DFT results

| compound | space group | theory | bulk modulus [GPa] |
|---|---|---|---|
| RuAsP | Pmn2_1 | r2SCAN | 180 |
| SrMg2RhZn | P4/mmm | r2SCAN | 53 |